{"formula": "Rb4RhAsCl12", "sg": "P4/mmm", "xc": "r2SCAN+rVV10", "shortest As–Cl distance [angstrom]": 2.31, "shortest Rh–Cl distance [angstrom]": 2.34, "shortest Rb–Cl distance [angstrom]": 3.36}